Computed values

Formula  System  Functional  Remark  Result
adsorbate-free Ru (0001) facet  surface Ru atom (bonded to 9 Ru, and to Cl and Si of the adsorbate; level with the adsorbate-free surface's top heavy atom) beside reacted SiCl4 (split into Cl3Si (on Ru) and Cl (on Ru)), surface concentration Γ = 0.99 nm⁻²  r²SCAN ΔSCF on r²SCAN+rVV10 geometries  its lab check passed, but had no case like this; other products may be lower  E_B(Ru 3d5/2) (E_F = 0, calibrated to one experimental line) 279.76 eV; Ru 3d5/2 chemical shift referenced to the substrate's own Ru 3d5/2 line -0.24 eV; Ru 3d5/2 CLS in the initial-state approximation, relative to the substrate peak -0.20 eV; final-state component of the Ru 3d5/2 CLS (referenced to the substrate line) -0.04 eV
bare (110) face of RuAl  surface Ru atom (bonded to H, 6 Al and 4 Ru, and to C of the adsorbate; 0.1 Å above the adsorbate-free surface's top heavy atom; one of 2 alike) beside intact adsorbed Sn(NMe2)4, surface concentration Γ = 1.00 nm⁻²  RPBE ΔSCF on r²SCAN+rVV10 geometries  its lab check passed, but had no case like this; partly dissociated, with a bond stretched by over 18%; its calibration, in a metal, may not carry over; at best metastable, as a reacted form is lower  E_B(Ru 3d5/2) (E_F = 0, calibrated to one experimental line) 278.75 eV